Calculations on Al0.125Ga0.875As0.375Sb0.625/Ge0.875Sn0.125 on ZnS0.375Te0.625(110) with HSE06 + SOC yield a valence band offset (Al0.125Ga0.875As0.375Sb0.625 relative to Ge0.875Sn0.125) of -0.191 eV, a calculated band gap E_g of Al0.125Ga0.875As0.375Sb0.625 of 0.854 eV and a calculated band gap E_g of Ge0.875Sn0.125 of 0.0609 eV.
With r2SCAN+rVV10 with HSE06 band edges, we obtain for ZnSe(110) (F-43m) on top of SnO2(100) (P42/mnm) a valence band offset (ZnSe relative to SnO2) of 2.65 eV and a conduction band offset (ZnSe relative to SnO2) of 2.14 eV.
Calculations on IrO2(110) (P42/mnm)/CaS(100) (Fm-3m) with r2SCAN+rVV10 (remark: this method failed a lab check: work of separation) yield a work per unit area to separate the interface into two free surfaces of 1.28 J m⁻².
With r2SCAN+rVV10, we obtain for PdCoO2(01-15) (R-3m)/Ti2AlC(0001) (P63/mmc) a work per unit area to separate the interface into two free surfaces of 5.14 J m⁻², a minimum interfacial distance of 1.91 Å and a work function of PdCoO2 minus that of Ti2AlC of 0.867 eV.